At the PBEsol level, Pb2Si3C5 (C2, monoclinic) shows a computed minimum direct energy gap of 1.916 eV.
At the HSE06@PBE level, an isolated sheet of BiSbTe3 (-3% biaxial strain in its plane) shows a computed minimum direct energy gap of 1.499 eV.
At the GW (G₀W₀@PBE) level, zinc-blende cadmium sulphide shows a computed minimum direct energy gap of 1.875 eV. Experiment gives it a band gap of 2.4 eV (sphalerite).
At the HSE06 level, ZrTi2O6 (C2, monoclinic) shows a computed minimum direct energy gap of 5.503 eV.
At the HSEsol level, an isolated sheet of GeSe (germanium monoselenide) (+4.8% uniaxial strain along a shortest lattice vector) (remark: doubtful: the k-points may have missed a band edge, or a crossing of bands) shows a computed minimum direct energy gap of 1.324 eV.
According to PBE, SrCaHfSnO6 (F-43m) (on the lattice of BaCaHfSnO6) has a computed minimum direct energy gap of 3.701 eV.
At the GW (G₀W₀@PBE) level, ZnSiN2 (zinc silicon nitride) (R-3m, rhombohedral) shows a computed minimum direct energy gap of 3.834 eV.
At the LDA level, ordered Hf0.5Zr0.5O2 (P-4m2, tetragonal) (+1% biaxial strain in the (001) plane) shows a computed minimum direct energy gap of 4.055 eV.